First-principles data

| Compound | Space group | Theory | Result | measured |
|---|---|---|---|---|
| ordered Mg₀.₅Cd₀.₅O | R3̄m, rhombohedral | DFT-r2SCAN | modulus of rigidity (G) 77 GPa; E-modulus 198 GPa | - |
| CdAl₄As₄S | R3m, rhombohedral | DFT-r2SCAN | magnetization M 0.00 μB per atom | - |
| BaAl4S7 | Pmn21 | DFT-HSE06 | calculated smallest direct gap 4.38 eV; density 2.81 g/cc; energy relative to competing phases 11 meV atom⁻¹ | - |
| Al₂Si₂O₅(OH)₄ | P1, triclinic | r2SCAN, of the electrons alone, at long wavelengths | RI 1.571; birefringence Δn 0.015 | refractive index = 1.558 (kaolinite, at 589 nm, mean index, oriented aggregate), size of the birefringence = 0.005 (kaolinite, at 589 nm, gamma minus alpha) |
| HgGeTe | P3m1, trigonal | r2SCAN+rVV10 | average volume per atom 27.0 Å3/atom | - |
| orthorhombic YInO₃ | - | DFT-r2SCAN | density 6.47 g/cc; energy relative to competing phases 44 meV atom⁻¹; E_coh per atom 5.83 eV atom⁻¹ | - |
| Cs₂SiH₆ | Fm3̄m, cubic | DFT-r2SCAN | formation energy -0.28 eV atom⁻¹ | - |
| gamma-In₂Se₃ | - | r2SCAN+rVV10 | formation energy -0.67 eV atom⁻¹ | In2Se3 (hexagonal): formation enthalpy = -343 kJ/mol |
| Na5Ca2Al(PO4)4 | Cc | diffusion Monte Carlo on cohesion (with LDA's fixed nodes) | DMC atomization energy per atom 5.34 eV atom⁻¹ | - |
| PbMn₂O₆ | P3̄1m, trigonal | the RPA on the spins' coupling (on r2SCAN+U's orbitals) | RPA energy gain of ferromagnetic over antiparallel alignment -9 meV per magnetic atom | - |
| beta-MgMoO4 | C2/m | G0W0@r2SCAN, before the exciton | calculated G0W0 band gap without excitonic effects 6.50 eV | - |
| NdFe₆Ga₆ | Immm, orthorhombic | DFT-r2SCAN | density 7.88 g/cc; energy relative to competing phases 38 meV atom⁻¹; DOS at the Fermi level 0.52 per eV per atom | - |
| Cd₂ZnS₃ | Imm2, orthorhombic | DFT-r2SCAN | density 4.59 g/cc; energy relative to competing phases 12 meV atom⁻¹; E_coh per atom 2.93 eV atom⁻¹ | - |
| ordered AlSb₀.₅As₀.₅ | P4̄m2, tetragonal | r2SCAN+rVV10 | formation energy -0.39 eV atom⁻¹ | - |
| Fe₉Ga₇O₂₄ | P1, triclinic | DFT-r2SCAN | average volume per atom 10.4 Å3/atom | - |
| CrTiBr₆ | P3̄1c, trigonal | r2SCAN+U+rVV10 | average volume per atom 27.8 Å3/atom | - |
| CaSi7P10 | P1 | DFT-r2SCAN | density 2.49 g/cc; energy relative to competing phases 22 meV atom⁻¹; E_coh per atom 4.11 eV atom⁻¹ | - |
| Sc₂S₃ | Fddd, orthorhombic | diffusion Monte Carlo on cohesion (with LDA's fixed nodes, against r2SCAN) | ΔE_coh (DMC − DFT) -0.12 eV atom⁻¹ | - |
| CaTiN₂ | I4₁/amd, tetragonal | DFT-r2SCAN | density 4.12 g/cc; energy relative to competing phases 213 meV atom⁻¹; E_coh per atom 5.51 eV atom⁻¹ | - |
| alpha-Ga₂O₃ (011̄2) surface | - | DFT-r2SCAN | surface energy 1.54 J m⁻² | - |
| Hf₂ZnC | P6₃/mmc, hexagonal | DFT-r2SCAN | formation energy -0.61 eV atom⁻¹ | - |
| hexagonal Li₂O₂ (101̄1) surface | - | r2SCAN+rVV10 | surface energy 1.03 J m⁻² | - |
| NbV2O7 | Pa-3 | r2SCAN+U | magnetization M 0.10 μB per atom | - |
| CaSb2F8 | P1 | r2SCAN+rVV10 | formation energy -2.95 eV atom⁻¹ | - |